Computed values

compound & space group & functional & effective hole mass m$_{h}$* along the direction of largest mass [m_0] & VB1–VB2 splitting at the VBM [eV] & smallest splitting between the lowest and next conduction bands near the conduction band minimum [eV] & minimum VB1–VB2 splitting over states near the VBM [eV] \\
\hline
rubidium triiodoplumbate (RbPbI$_{3}$) & Cmcm & r2SCAN+rVV10 & 0.89 & 0.42 & 0.00 & 0.30 \\
α-CsPbI3 & Pm-3m & r2SCAN+rVV10 & 0.15 & 1.09 & 0.00 & 0.99 \\